We ran PBEsol on Cu2Mo (space group P6/mmm, No. 191) (remark: doubtful) and found that its ħω_p,c is 6.832 eV.
We ran PBEsol on Al4PdIr (space group C2/m, No. 12) and found that its mean density of states in a window of roughly ±0.2 eV centred on E_F is 0.237 states/eV per atom, its unscreened plasma energy averaged over polarisation directions is 4.244 eV and its orientation-averaged ρλ product is 19.32 10⁻¹⁶ Ω m².
We ran PET-OMat-S (machine-learned potential) on Ni2Co2RhNb (space group Imm2, No. 44) and found that its polycrystalline transverse sound velocity is 3.186 km s⁻¹ and its Debye temperature from elastic constants is 457.7 K.
We ran MACE-MPA-0 (machine-learned potential) on TiNa2Se3 (space group Imm2, No. 44) and found that its Voigt–Reuss–Hill shear modulus is 4.89 GPa, its E_VRH is 13.75 GPa, its Poisson's ratio (Voigt–Reuss–Hill average) is 0.407, its longitudinal wave speed c_L in a polycrystal is 3.249 km s⁻¹, its polycrystalline transverse sound velocity is 1.288 km s⁻¹ and its Debye temperature from elastic constants is 138.2 K.